First-principles data

Task: estimate the PW91 result for MnFeCo3Pd3 in Pmmm (+4.5% shear strain between [100] and [001]).
Answer: net magnetic moment 1.41 μB/atom

Task: estimate the revPBE result for intermetallic Gd2AuSn4 in P-4m2.
Answer: net magnetic moment 2.04 μB/atom